DFT results

Calculations on K2LaUTe4 (P2/m) with r²SCAN+rVV10 shifted to the HSE06 gap yield a calculated energy difference ΔE (absorption onset minus band gap) of 0.04 eV, a direct absorption edge (α = 10 μm⁻¹) of 3.43 eV, a direct absorption coefficient at 589 nm of 3.5 per μm and a maximum theoretical PV efficiency for a 0.5-micrometer-thick absorber (direct absorption only) of 30.3 %.